{"compound": "La4Rh3", "space_group": "I-43d, no. 220", "system": "(110) surface, outermost layer Rh, subsurface La and, on the other side, outermost layer Rh, subsurface Rh and La", "method": "r²SCAN", "average surface energy of the two slab faces [J/m²]": 0.88, "mean surface stress (fxx + fyy)/2 (tension positive) [N/m]": 0.1}
{"compound": "AsS2", "space_group": "P21, no. 4", "system": "(21-2) surface, outermost layer S (out of AsS2), subsurface S, a half-occupied layer of As4S6, S and As2S2, from the bulk band edges", "method": "r²SCAN+rVV10", "E_vac − E_VBM [eV]": 5.74}
{"compound": "SrTiSiO5", "space_group": "C2/c, no. 15", "system": "N at the O position (N_O), 8f site at (0.19, 0.43, 0.9), most favorable growth conditions for the defect", "method": "r²SCAN with HSE06 band edges", "remark": "further charges may be stable", "defect formation enthalpy with the Fermi energy at midgap [eV]": 2.33}
{"compound": "Bi12GeO20", "space_group": "I23, no. 197", "system": "Ge-on-Bi antisite defect (Ge_Bi)", "method": "HSE06", "(+/-) charge transition level above the VBM [eV]": 2.39, "(+/-) charge transition level below the CBM [eV]": 1.23}
{"compound": "Na3SbSe3", "space_group": "P213, no. 198", "system": "neutral Se vacancy (V_Se), in the selenium-rich limit", "method": "r²SCAN+rVV10", "unrelaxed E_form [eV]": 2.61, "variation of the total magnetic moment [Bohr magnetons]": 0.0}
{"compound": "iridium oxide", "space_group": "P42/mnm, no. 136", "system": "(110) surface, outermost layer O, subsurface Ir2O2", "method": "r²SCAN", "surface energy [J/m²]": 1.78}
{"compound": "Gd3RuO7", "space_group": "Cmcm", "system": "(001) surface, ending in half a plane of O over half a plane of GdRu, half a plane of O and Gd2O3, from the bulk band edges", "method": "r²SCAN", "E_vac − E_VBM [eV]": 5.38}
{"compound": "CsNb4Br11", "space_group": "Pmma, no. 51", "system": "Te at the Br position (Te_Br), Wyckoff 4j, x = 0.09, y = 0.5, z = 0.22", "method": "r²SCAN+rVV10 with HSE06 band edges", "FWHM at room temperature of the luminescence from hole capture by a centre of charge -1 [eV]": 0.29}
{"compound": "LuNi4Cd", "space_group": "F-43m, no. 216", "system": "(111) surface, outermost layer a half-occupied layer of Cd, subsurface Ni", "method": "r²SCAN", "E_vac − EF [eV]": 4.07}
{"compound": "Zr5AgSb3", "space_group": "P63/mcm, no. 193", "system": "(10-10) surface, outermost layer Sb, subsurface Zr", "method": "r²SCAN", "Sb surface-atom displacement along the outward normal, referenced to the slab center [Å]": 0.08}
{"compound": "La2Pd4InGa", "space_group": "P-3m1, no. 164", "system": "(0001) surface, outermost layer a half-occupied layer of Pd, subsurface In", "method": "r²SCAN", "E_vac − EF [eV]": 4.07}
{"compound": "TaRuPd2", "space_group": "P4/mmm, no. 123", "system": "(111) surface, outermost layer TaRuPd2, subsurface TaRuPd2", "method": "r²SCAN", "Pd surface-atom displacement along the outward normal, referenced to the slab center [Å]": 0.04, "Ta surface-atom displacement along the outward normal, referenced to the slab center [Å]": -0.20, "Ru surface-atom displacement along the outward normal, referenced to the slab center [Å]": -0.06}